Calculated properties

According to DFT-r2SCAN, cubic Gd3O6Y (No. 206) has a ρ of 7.02 g/cm3, a signed distance to the hull of all other phases (positive above) of 0 meV/atom and a cohesive energy Ec of 7.08 eV atom⁻¹. At the DFT-r2SCAN level, a (332)-oriented cubic As3Ge4Ru3 surface (No. 229) shows a work function of 4.60 eV.